Computed values

Formula & Case & Functional & Remark & Optimal packing density in terms of energy per molecule, comparing 3.13 and 3.91 [molecules/nm²] \\
\hline
Si(111), with one OH on each top Si atom & ordered monolayer of the silanetriol C18H40O3Si (O-H* + R-Si(OH)3 → O-Si(OH)2R* + H2O, R = octadecyl) & optB88-vdW on rev-vdW-DF2 geometries & this kind of calculation missed its lab check; the silanes aren't cross-linked & 3.13 \\